Calculated properties

r2SCAN+rVV10 gives Rb4LaCe3S8 (R-3m, no. 166) (T = 300 K) a lattice contribution to the thermal conductivity of 3.6 W m⁻¹ K⁻¹, an isotopically pure lattice thermal conductivity of 3.6 W m⁻¹ K⁻¹, a lattice contribution to the thermal conductivity with 100 nm grains of 2.6 W m⁻¹ K⁻¹, a lattice thermal diffusivity α_L of 2.7 mm²/s, a constant-volume volumetric heat capacity ρc_v of 1.32 MJ/(m³ K) and a heat-capacity-weighted phonon–phonon linewidth in per cent of frequency of 1.9.

r²SCAN gives AuInO2 (R-3m, no. 166) (T = 300 K) a lattice contribution to the thermal conductivity of 26 W m⁻¹ K⁻¹, an isotopically pure lattice thermal conductivity of 26 W m⁻¹ K⁻¹, a lattice contribution to the thermal conductivity with 100 nm grains of 13 W m⁻¹ K⁻¹, a lattice thermal diffusivity α_L of 11 mm²/s, a constant-volume volumetric heat capacity ρc_v of 2.30 MJ/(m³ K) and a heat-capacity-weighted phonon–phonon linewidth in per cent of frequency of 1.1.

r²SCAN predicts that BiInTeO6 (P-31c, no. 163) (T = 600 K) has a lattice contribution to the thermal conductivity parallel to a of 2.3 W m⁻¹ K⁻¹, a LTC along the b-axis of 2.3 W m⁻¹ K⁻¹ and a lattice thermal conductivity along the c axis of 2.0 W m⁻¹ K⁻¹.

r²SCAN predicts that DyOF (dysprosium oxide fluoride) (R-3m, no. 166) (T = 600 K) has a lattice contribution to the thermal conductivity of 3.5 W m⁻¹ K⁻¹, an isotopically pure lattice thermal conductivity of 3.5 W m⁻¹ K⁻¹, a lattice contribution to the thermal conductivity with 100 nm grains of 2.8 W m⁻¹ K⁻¹, a lattice thermal diffusivity α_L of 1.1 mm²/s, a constant-volume volumetric heat capacity ρc_v of 3.03 MJ/(m³ K) and a heat-capacity-weighted phonon–phonon linewidth in per cent of frequency of 6.0.

r²SCAN predicts that CsTlO2 (R-3m, no. 166) (T = 300 K) has a lattice contribution to the thermal conductivity of 3.2 W m⁻¹ K⁻¹, an isotopically pure lattice thermal conductivity of 3.2 W m⁻¹ K⁻¹, a lattice contribution to the thermal conductivity with 100 nm grains of 2.7 W m⁻¹ K⁻¹, a lattice thermal diffusivity α_L of 1.6 mm²/s, a constant-volume volumetric heat capacity ρc_v of 2.06 MJ/(m³ K) and a heat-capacity-weighted phonon–phonon linewidth in per cent of frequency of 5.8.

r2SCAN+rVV10 gives MnSnTe2 (R-3m) (at 300 K) (remark: metallic, and in good metals electrons carry most of the heat; the lattice part leaves out scattering by electrons, so may be too high) a lattice contribution to the thermal conductivity parallel to a of 1.6 W m⁻¹ K⁻¹, a LTC along the b-axis of 1.6 W m⁻¹ K⁻¹ and a lattice thermal conductivity along the c axis of 1.9 W m⁻¹ K⁻¹.

r²SCAN predicts that La2MgPdO6 (R-3, no. 148) (T = 300 K) has a lattice contribution to the thermal conductivity parallel to a of 1.6 W m⁻¹ K⁻¹, a LTC along the b-axis of 1.6 W m⁻¹ K⁻¹ and a lattice thermal conductivity along the c axis of 1.9 W m⁻¹ K⁻¹.

r²SCAN gives Lu(SeO3)Cl (Pnma, no. 62) (T = 300 K) a lattice contribution to the thermal conductivity of 2.4 W m⁻¹ K⁻¹, an isotopically pure lattice thermal conductivity of 2.5 W m⁻¹ K⁻¹, a lattice contribution to the thermal conductivity with 100 nm grains of 1.9 W m⁻¹ K⁻¹, a lattice thermal diffusivity α_L of 1.3 mm²/s, a constant-volume volumetric heat capacity ρc_v of 1.88 MJ/(m³ K) and a heat-capacity-weighted phonon–phonon linewidth in per cent of frequency of 2.5.

r²SCAN predicts that MoRu3 (P-6m2, no. 187) (T = 600 K) (remark: metallic, and in good metals electrons carry most of the heat; by r2SCAN, their part is 41 W/(m K) at 300 K; the lattice part leaves out scattering by electrons, so may be too high) has a lattice contribution to the thermal conductivity of 11 W m⁻¹ K⁻¹, an isotopically pure lattice thermal conductivity of 13 W m⁻¹ K⁻¹, a lattice contribution to the thermal conductivity with 100 nm grains of 9.5 W m⁻¹ K⁻¹, a lattice thermal diffusivity α_L of 3.9 mm²/s, a constant-volume volumetric heat capacity ρc_v of 2.91 MJ/(m³ K) and a heat-capacity-weighted phonon–phonon linewidth in per cent of frequency of 0.78.

r²SCAN predicts that CaAs2O6 (P-31m) (at 600 K) has a lattice contribution to the thermal conductivity of 8.0 W m⁻¹ K⁻¹, an isotopically pure lattice thermal conductivity of 8.0 W m⁻¹ K⁻¹, a lattice contribution to the thermal conductivity with 100 nm grains of 6.4 W m⁻¹ K⁻¹, a lattice thermal diffusivity α_L of 2.5 mm²/s, a constant-volume volumetric heat capacity ρc_v of 3.24 MJ/(m³ K) and a heat-capacity-weighted phonon–phonon linewidth in per cent of frequency of 1.9.

r²SCAN gives VN (vanadium(III) nitride) (I4_1md, no. 109) (T = 600 K) a lattice contribution to the thermal conductivity parallel to a of 60 W m⁻¹ K⁻¹, a LTC along the b-axis of 60 W m⁻¹ K⁻¹ and a lattice thermal conductivity along the c axis of 43 W m⁻¹ K⁻¹.

r²SCAN predicts that Sr3SF3 (R-3, no. 148) (T = 300 K) has a lattice contribution to the thermal conductivity parallel to a of 3.8 W m⁻¹ K⁻¹, a LTC along the b-axis of 3.8 W m⁻¹ K⁻¹ and a lattice thermal conductivity along the c axis of 3.9 W m⁻¹ K⁻¹.